Simulation summary

ωB97X-D3(BJ) predicts that gaseous Pd(MeCp)(allyl) (name: (allyl)(methylcyclopentadienyl)palladium) has a Hirshfeld charge on Pd of 0.60 e, a Hirshfeld charge q(MeCp) of -0.38 e and a total Hirshfeld charge of the allyl fragment of -0.23 e.